Calculations on the reaction PH3(g) → PH2* + H* (dissociative adsorption) at two neighbouring top atoms (bare Si and bare Si) on otherwise hydrogen-covered silicon (111) surface (1.15 nm² cell) with r²SCAN+rVV10 yield a TS distance between the P and Si atoms that become bonded of 2.27 Å, a TS distance between the H and Si atoms that become bonded of 2.07 Å, a TS bond length of the P–H bond that is cleaved of 1.58 Å and a ν_i(TS), lower bound of 476 cm^-1.